ordered CdSe$_{0.5}$Te$_{0.5}$ [Pmn2$_{1}$], (100) facet, 4.5 Å thick layer by GGA-PBEsol -> E$_{vac}$ − E$_{VBM}$ 5.54 eV